First-principles data

When LaMgSrBaTe4 (No. 10) is calculated with HSE, the volume per atom is 35 A^3/atom.